Computed values

PET-OMat-S (machine-learned potential) gives Cr6NiPt (Pm-3) a min. optical phonon freq. at Γ (imag. as negative) of 101.6 cm^-1.
DFT (PBEsol) predicts that PtAlNi intermetallic (P3m1) has a N(E) within ~0.2 eV of EF of 0.769 states/eV per atom.
LAK predicts that InO3Si (P-31m) has an atomic volume of 13.7 Å³/atom.
r2SCAN meta-GGA gives Fe2Pt3Ni3 (Cm) an enthalpy of formation of -0.09 eV atom⁻¹.
PET-MAD-S 1.6 (machine-learned potential) predicts that the cadmium zinc mercury telluride CdZn2HgTe4 (I-4) has a G_VRH of 17.71 GPa, a Young's modulus E in the Hill approximation of 46.68 GPa, a C11 of 58.27 GPa, a C12 of 35.80 GPa, a C13 of 35.19 GPa and a C33 of 55.80 GPa.
SevenNet-l3i5 (machine-learned potential) gives CaO6SeTi (P312) (on the lattice of CaGeSeO6) a G_VRH of 45.93 GPa, a Young's modulus E in the Hill approximation of 121.5 GPa, a C11 of 235.8 GPa, a C12 of 123.1 GPa, a C13 of 61.78 GPa and a C33 of 134.6 GPa.
HSE06+D3 predicts that C2H9N4O4Sb (Cc) has an avg. NN distance at the Sb site (4 neighbors) of 2.109 Å.
r2SCAN meta-GGA predicts that the calcium chromium phosphide Ca2CrP3 (P-1) (-3% biaxial strain in the (001) plane) has a largest Cr–ligand distance in the first coordination shell of 2.225 Å and an out-of-plane strain normal to (001) of 1.853 %.
HSE06 hybrid DFT predicts that the uranium cobalt germanide UCoGe (P63/mmc) has a calculated bandgap of 0.00 eV. When UCoGe (orthorhombic) is measured, the band gap is 0 eV (a metal, no gap).
r2SCAN meta-GGA gives Cd3Hg3S2Te4 (P3m1) an atomic volume of 32.1 Å³/atom.
DFT (PBEsol) gives the sodium vanadium fluoride NaVF3 (Imma) a total magnetic moment per atom of 0.60 μ_B/atom.
HSE06 hybrid DFT predicts that AlO (aluminium(II) oxide) (Imm2) has a bulk modulus B0 of 114 GPa.
DFT (PBEsol) gives hexagonal GeMn3 (P63/mmc) (+1.5% uniaxial strain along [0001]) a N(E) within ~0.2 eV of EF of 1.253 states/eV per atom, a spin polarization near EF of 49.54 %, a largest local spin magnetic moment μ_spin of 1.493 μ_B, a strain-induced change in total energy of 2.526 meV atom⁻¹ and a uniaxial tensile stress (negative in compression) of 5.260 GPa. Experimentally, unstrained GeMn3 (hexagonal, P63/mmc) has an ordered moment of 2 μB (for Mn, neutron diffraction).
rev-vdW-DF2 gives In2Mg2S3Te2 (P-3m1) an electron band mass of 0.30 mₑ.
r2SCAN meta-GGA predicts that the nickel bismuth telluride Ni3Bi2Te2 (C2/m) has an a-axis length of 12.46 Å, a b-axis lattice constant of 4.051 Å, a c-axis lattice parameter of 6.777 Å, a density of 9.643 g/cm3, a mean nearest-neighbor separation of 2.614 Å and a conventional unit cell angle β of 121.2 degrees.
DFT (PBEsol) gives Ag4S6SeTeTl4 (P1) an atomic volume of 26.3 Å³/atom.
SCAN gives CaGa2 intermetallic (R-3m) a N(E) within ~0.2 eV of EF of 0.523 states/eV per atom and an average Fermi velocity of 6.862 10⁵ m/s.
HSE06+D3(BJ) gives C6H15Cl3CuN2O (Pna21) (at 0.5 GPa) a largest local spin magnetic moment μ_spin of 0.693 μ_B.
vdW-DF-cx gives the cadmium bismuth oxide Cd2Bi2O7 (C2/m) a N(E) within ~0.4 eV of EF of 0.329 states/eV per atom.
r2SCAN meta-GGA gives InCu5 intermetallic (P-3m1) (on the lattice of AgCu5) a mean nearest-neighbor separation of 2.508 Å and an avg. NN distance at the In site (12 neighbors) of 2.723 Å.
DFT-LDA predicts that the indium molybdenum tungsten nitride In2MoWN6 (R3) has an electron band mass of 0.88 mₑ.
PET-OMAD-S (machine-learned potential) gives LaPt2Ga2 (P4/nmm) a G_VRH of 18.33 GPa, a Young's modulus E in the Hill approximation of 52.36 GPa, a C11 of 140.3 GPa, a C12 of 100.0 GPa, a C13 of 114.9 GPa and a C33 of 160.7 GPa.
HSE06 hybrid DFT predicts that W4Ag intermetallic (I4/m) has a N(E) within ~0.2 eV of EF of 0.555 states/eV per atom, a G_VRH of 81.60 GPa, a Young's modulus E in the Hill approximation of 222.3 GPa, a C11 of 382.6 GPa, a C12 of 177.7 GPa and a C13 of 226.8 GPa.
DFT-LDA predicts that Ni3CuAl2 intermetallic (P3m1) (-1.2% biaxial strain in the (11-20) plane) has an atomic volume of 11.2 Å³/atom.
r2SCAN meta-GGA gives Ti2MnFe intermetallic (Fm-3m) (remark: doubtful) a calculated bandgap of 0.00 eV.
DFT-LDA predicts that cubic perovskite barium zirconium oxide (-3% biaxial strain in the (110) plane, other dimensions held) has an electron band mass of 0.46 mₑ.
vdW-DF-cx predicts that the potassium vanadium bromide K2VBr6 (Fm-3m) (spins alternating (111) planes) has a total magnetic moment per atom of 0.00 μ_B/atom.
WC gives FePt2Ni intermetallic (P4/mmm) (-0.75% biaxial strain in the (001) plane) a calculated bandgap of 0.00 eV.
r²SCAN+rVV10 gives Y3AsO6 (R-3) an electron band mass of 2.75 mₑ.
LDA+U predicts that the iron oxide Fe2O (P-3m1) has a N(E) within ~0.2 eV of EF of 0.557 states/eV per atom, an average Fermi velocity of 2.827 10⁵ m/s, a spin polarization near EF of -76.78 % and a largest local spin magnetic moment μ_spin of 3.425 μ_B.
DFT-LDA predicts that Cu2Sn3Pb (Pn-3m) (remark: doubtful) has a N(E) within ~0.4 eV of EF of 0.541 states/eV per atom.
BLYP predicts that CrWO4 (P-1) has a total magnetic moment per atom of 0.50 μ_B/atom.